Calculated properties

When the nearest metal to an H on metal at an O vacancy holding two H (charge +2) in Ga₂O₃ (amorphous) is calculated with LAK ΔSCF on r²SCAN geometries (remark: not checked against measurements; a learned potential made the glass), the Ga 2p XPS BE shift variability between sites where the probed atom is Ga (1 SD, n = 8) is 0.36 eV.